* orthorhombic LiGaSSe [I212121, No. 24], -1% biaxial strain in the (010) plane: r2SCANh volume 21.2 Å³ per atom
* hexagonal YZr3 [P-6m2, No. 187]: mBEEF volume 25.2 Å³ per atom